DFT results

1. monoclinic Rb3KCe2Se6 [C2/m]: HSE06 computed electronic band gap 1.67 eV
2. monoclinic FrHgF4 [C2/c]: r²SCAN volume per atom 20.8 A^3/atom
3. hexagonal Ti4InC2Bi [P-6m2]: r²SCAN 3d orbital population per Ti atom (occupied states) 2.8, band center ε_3d − E_F of occupied Ti states -2.48 eV, 5s orbital population per In atom (occupied states) 1.2, band center ε_5s − E_F of occupied In states -5.45 eV, 5p orbital population per In atom (occupied states) 2.3, band center ε_5p − E_F of occupied In states -2.75 eV
4. ScMgIrSn [F-43m]: r²SCAN ⟨V_Bader⟩(Sc) 11.2 Å^3, ⟨V_Bader⟩(Mg) 5.8 Å^3, ⟨V_Bader⟩(Ir) 29.6 Å^3, ⟨V_Bader⟩(Sn) 24.0 Å^3
5. monoclinic BaPbHgO2Br2 [Cm]: r²SCAN+rVV10 shifted to the HSE06 gap long-wavelength index of refraction 2.10, ε_∞ 4.41, refractive index at a wavelength of 589 nm 2.17, birefringence in the long-wavelength limit 0.067, birefringence at 589 nm 0.072, Abbe coefficient 21
6. orthorhombic MgAg3ZnAl [Cmcm]: r²SCAN elastic constant C44 53.4 GPa, elastic constant C55 57.3 GPa, elastic constant C66 58.4 GPa
7. orthorhombic Ti2MoGa3 [Cmmm]: r²SCAN electric field gradient V_zz at Ti -1.56 ×10²¹ V/m², (V_xx − V_yy)/V_zz at the Ti site 0.88, abs(C_Q) for Ti 9.30 MHz, position of the highest-frequency peak in the titanium NQR spectrum 1.83 MHz, electric field gradient V_zz at Mo -6.54 ×10²¹ V/m², (V_xx − V_yy)/V_zz at the Mo site 0.32
8. monoclinic Ca8Pt2Zn [Cm]: r²SCAN nearest-neighbour Ca–Pt distance 2.94 Å, nearest-neighbour Ca–Zn distance 3.19 Å
9. Nb5GaSb2 [I4/mcm]: r²SCAN nearest-neighbour spacing d(Ga–Ga) 2.61 Å, nearest-neighbour spacing d(Nb–Nb) 2.61 Å, nearest-neighbour Nb–Ga distance 2.78 Å, nearest-neighbour Nb–Sb distance 2.80 Å
10. tetragonal Rb2CrH5 [P4/mmm]: r²SCAN maximum integrated spin magnetization within an atomic sphere 2.20 μ_B
11. orthorhombic K2CuMnSe4 [Fddd]: r²SCAN+rVV10 formation energy per atom -0.83 eV atom⁻¹
12. triclinic Li2AgPuBr8 [P-1]: r²SCAN+rVV10 volume per atom 28.6 A^3/atom